Calculated properties

HISS predicts that vacant O site near the boundary between non-crystalline HfO₂ and non-crystalline SiO₂ (model 2) (1.2 Å into the amorphous SiO2 from interface 1, total charge 0, reaction: Si-Si + HF → Si-F + H-Si) (remark: one path at one site in one model; an end point may not be fully relaxed; may include a change elsewhere in the stack; the reactants have a lower arrangement; not checked against measurements) has a formation energy of the initial state from the neutral site and gas-phase HF of -0.23 eV.